Calculated properties

Cs3PSe2S (space group Cm)
functional: PBEsol
volume: 35.2 Å³/atom

TiIrCoAl intermetallic (space group P4mm), (110) slab, t_film = 4.3 Å
functional: HSE06
remark: doubtful: it includes the strain energy of another functional's geometry
surface energy: 2.04 J/m2

CrZrTaC3 (space group Imm2)
functional: PBEsol
DOS within ~0.2 eV of EF: 0.487 states/eV per atom
spin polarization near the Fermi level: 38.85 %
modulus of rigidity (Hill average): 168.8 GPa
Hill-averaged Young's modulus: 416.8 GPa
max. atomic spin moment ms: 1.776 μ_B
ν_VRH: 0.235

rock-salt indium monotelluride, Sr on the In site (SrIn), 1/16 substitution
functional: LDA
remark: doubtful: it includes the strain energy of another functional's geometry
ΔE_sub: -2.31 eV

TaNb2Ag6 (space group R-3m)
functional: r2SCAN
DOS within ~0.4 eV of EF: 0.364 states/eV per atom
mixing enthalpy with respect to P6/mmm NbAg2 and P6/mmm TaAg2: 0.176 meV/atom

Na4MgZnCl4Br4 (space group Immm)
functional: rMS-RPBEl
remark: doubtful: it includes the strain energy of another functional's geometry
mixing enthalpy with respect to Cmmm Na2MgCl2Br2 and Cmmm Na2ZnCl2Br2: 0.560 meV/atom

Mg6In2Ga intermetallic (space group P-62m)
functional: PET-OMat-S (machine-learned potential)
modulus of rigidity (Hill average): 18.43 GPa
Hill-averaged Young's modulus: 48.28 GPa
elastic constant C11: 75.31 GPa
elastic constant C12: 33.64 GPa
elastic constant C13: 26.04 GPa
elastic constant C33: 62.60 GPa

Rb2CuAuI4Br2 (space group Fmmm)
functional: r2SCAN
electron effective mass: 0.31 mₑ

TiAu4 intermetallic (space group C2/m), Sn on the Au site (SnAu), 1/24 substitution
functional: r2SCAN
DOS within ~0.4 eV of EF: 0.672 states/eV per atom

molybdenum sulfide (Mo3S4) (space group R-3), B on the S site (BS) (4-fold site), 1/16 substitution
functional: SCAN+rVV10
remark: doubtful: it includes the strain energy of another functional's geometry
ΔE_sub: 3.47 eV

Li4BaBi2 intermetallic (space group R-3m), (10-10) slab, t_film = 7.0 Å
functional: PBEsol
remark: doubtful: the cells may differ in a second way, such as a distortion that only some of them made, so their differences needn't come from the stated change
ionization potential: 3.04 eV

praseodymium cobalt germanide (PrCoGe) (space group P4/nmm), (100) slab, t_film = 4.1 Å
functional: PBEsol
DOS within ~0.2 eV of EF: 2.621 states/eV per atom
max. atomic spin moment ms: 1.952 μ_B

In3Se2S2 (space group C2/m), (110) slab, t_film = 3.7 Å
functional: BEEF-vdW
remark: doubtful: it includes the strain energy of another functional's geometry
surface energy: 0.32 J/m2

fluorite-type PtIn2, Cr on the In site (CrIn), 1/16 substitution
functional: TM
remark: doubtful: a missing or small moment may come from starting with too little spin, or none
DOS within ~0.4 eV of EF: 0.564 states/eV per atom

tantalum tungsten molybdenum phosphide (TaWMoP3) (space group R3), vanadium on the W site, 1/4 substitution
functional: rMS-RPBEl
remark: doubtful: it includes the strain energy of another functional's geometry
ΔE_sub: -0.92 eV

Sr2Pd3InSn4 intermetallic (space group P-4m2), neutral Sn vacancy (VSn) (site 1 of 3), 30 atoms per supercell
functional: r2SCAN
DOS within ~0.4 eV of EF: 0.458 states/eV per atom

IrRhNi2 (space group I-4m2)
functional: PBEsol+DMFT
largest persistent d-electron local moment in the paramagnet: 0.150 μ_B
max. d-shell μ_inst: 1.268 μ_B
quasiparticle mass enhancement: 1.383

cesium iridium sulfide (CsIrS2) (space group P63/mmc), (11-20) slab, t_film = 5.6 Å
functional: PBEsol
E_vac − EF: 3.04 eV

Ag5Al3 intermetallic (space group R3m), (11-20) slab, t_film = 7.3 Å
functional: PBEsol
E_vac − EF: 4.33 eV

Ti5CuNi2 (space group I4/mmm)
functional: LDA
remark: doubtful: the average over energy may be far from the value at the Fermi level itself, and can even change the other way
DOS within ~0.4 eV of EF: 1.434 states/eV per atom

alpha-KB3H8, Zn substituting for B (4-fold site), 16.7% Zn
functional: HSEsol
calculated largest energy gap near the Fermi level: 3.740 eV
calculated E_LUMO − E_HOMO: 1.599 eV
total magnetization of the cell: 1 μ_B
max. atomic spin moment ms: 0.219 μ_B

rubidium magnesium chromium hydride (Rb2MgCrH6) (space group P-3m1)
functional: HSE06
remark: doubtful: two programs disagree under PBEsol
max. atomic spin moment ms: 1.587 μ_B

Mg2ZrPt3 (space group P-3m1), In substituting for Mg (site 3 of 3), 1 in 12
functional: SevenNet-l3i5 (machine-learned potential)
ΔE_sub: 0.24 eV

Pd2CuSn intermetallic (space group P4/mmm)
functional: HISS
DOS within ~0.4 eV of EF: 0.337 states/eV per atom

Co2PdNi2 (space group I4/mmm), (110) surface, 5.4 Å film
functional: HSE06
calculated Eg: 0.00 eV

Ge2As2Te5 (space group P-3m1), Sn substituting for Ge, 1 in 8
functional: MS0
remark: doubtful: it includes the strain energy of another functional's geometry
ΔE_sub: -0.17 eV

tantalum niobium tungsten silicide (TaNbWSi6) (space group Fmm2), neutral Si vacancy (VSi) (next to 3 Nb, 5 Si, 1 Ta and 1 W), 27-atom supercell, referenced to the pure elements
functional: HSE06
remark: doubtful: it includes the strain energy of another functional's geometry
formation enthalpy: 3.45 eV

Sr2ZnGeN (space group P-1)
functional: r²SCAN+SOC
DOS within ~0.4 eV of EF: 0.521 states/eV per atom

B19 TiAu (space group Pmma), (100) slab, t_film = 13.8 Å
functional: r2SCAN
E_vac − EF: 4.26 eV

strontium nickel germanide (SrNi2Ge2) (space group I4/mmm), (101) slab, t_film = 7.6 Å
functional: PBEsol
surface energy: 1.14 J/m2

CuPt-ordered In2PAs, (11-20) slab, t_film = 8.5 Å
functional: PET-MAD-S 1.6 (machine-learned potential)
surface energy: 0.63 J/m2

palladium selenide (Pd5Se4) (space group P21/c)
functional: optB88-vdW
DOS within ~0.4 eV of EF: 0.432 states/eV per atom